DFT results

Formula & System & Theory & Remark & Optical relative permittivity parallel to a & bb component of the electronic dielectric tensor & Clamped-ion dielectric constant in the c direction \\
\hline
perovskite BaTiO3 with 2 Na for Ba and 2 Nb for Ti in 8 formula units & one quasi-random cell, stress-free, space group Cm, pseudocubic axes a ≤ b ≤ c & PBEsol & the same calculation in PBEsol on the r2SCAN+rVV10 structure missed its lab check & 6.01 & 6.01 & 5.58 \\
perovskite-type CaTiO$_3$ incorporating 1 Sc on the Ti sublattice and 1 H in the interstices per 8 formula units & lowest arrangement found, stress-free, space group P1, pseudocubic axes a ≤ b ≤ c & PBEsol on r2SCAN+rVV10 geometries & this method missed its lab check & 5.83 & 5.57 & 5.64 \\
(La, Ga) co-substituted perovskite BaTiO$_3$ (4 La on Ba sites and 4 Ga on Ti sites per 8 formula units) & one quasi-random cell, stress-free, space group Cc, pseudocubic axes a ≤ b ≤ c & PBEsol & the same calculation in PBEsol on the r2SCAN+rVV10 structure missed its lab check & 5.64 & 5.64 & 5.69 \\
anatase-based superlattice with TiO$_2$ and GeO$_2$ layers parallel to the (001) plane & 2 and 1 cation planes in turn, stress-free, space group C2/c, the ideal anatase cell's axes a ≤ b & PBEsol on r2SCAN+rVV10 geometries & this method missed its lab check & 5.82 & 5.82 & 5.64 \\
Ga/Ta-substituted BaZrO$_3$ in the perovskite structure (1 Zr-site Ga and 1 Zr-site Ta per 8 f.u.) & lowest arrangement found, stress-free, space group P4/m, pseudocubic axes a ≤ b ≤ c & PBEsol on r2SCAN+rVV10 geometries & this method missed its lab check; its symmetry isn't settled & 4.96 & 4.97 & 4.97 \\
La-doped rutile TiO$_2$ with 2 La replacing Ti and 2 interstitial Li per 8 formula units & lowest arrangement found, stress-free, space group P1, the ideal rutile cell's axes a ≤ b & PBEsol on r2SCAN+rVV10 geometries & this method missed its lab check; the rutile cell is partly reconstructed & 4.92 & 4.81 & 5.07 \\
perovskite BaZrO3 with 1 Ga for Zr and 1 Nb for Zr in 8 formula units & lowest arrangement found, stress-free, space group C2/m, pseudocubic axes a ≤ b ≤ c & PBEsol on r2SCAN+rVV10 geometries & this method missed its lab check; its symmetry isn't settled & 5.02 & 5.02 & 5.02 \\
a (111) superlattice of rock-salt MgO and CaO & 3 and 1 cation planes in turn, stress-free, space group R-3m, pseudocubic axes a ≤ b ≤ c & PBEsol on r2SCAN+rVV10 geometries & this method missed its lab check & 3.45 & 3.45 & 3.45 \\
LaLuO$_3$ perovskite & (110) film at 0% biaxial strain, space group P-1, pseudocubic axes a ≤ b & PBEsol & the same calculation in PBEsol on the r2SCAN+rVV10 structure missed its lab check & 4.72 & 4.50 & 4.72 \\